Computed values

Compound, Space group, System, measured, Functional, Workfunction [eV]
alpha-molybdenum diboride, P6/mmm, "(11-20)-oriented surface, 4.5 Å film", -, r²SCAN+rVV10, 5.28
Cd2Pr, -, "slab model of the (10-10) surface, about 9 Å thick, with Li for the outermost Cd", -, MGGAC, 3.32
NiAs-type nickel polonide, -, "(10-10)-oriented surface, 14.4 Å film", -, DFT-LDA, 4.56
NiTi4Zn, P4/mmm, "(110)-oriented surface, 6.3 Å film", -, DFT-LDA, 3.58
BaSb2Zn2, P4/nmm, "(100)-oriented surface, 5.0 Å film", -, BEEF-vdW, 4.07
AuBa2Se, Pmmn, "(001)-oriented surface, 9.4 Å film", -, SOGGA, 2.25
In3Ir2, P-3m1, "(0001)-oriented surface, 22.0 Å film", -, optB86b-vdW, 4.45
elemental tantalum, Im-3m, "(001)-oriented surface, 11.5 Å film", "work function = 4.15 eV (single crystal, (001) face)", SCAN+rVV10, 3.89
Cu4RhZn5, P4/mmm, "(101)-oriented surface, 11.6 Å film", -, DFT (r2SCAN), 4.30
In2Sn5, Immm, "(100)-oriented surface, 6.7 Å film", -, HSEsol, 4.16
HfTiGe4, C2/m, "(110) surface, 5.9 Å film", -, DFT (r2SCAN), 4.14
Mg4LaIr2, P42/mnm, "(100) surface, 4.2 Å film", -, DFT (r2SCAN), 3.54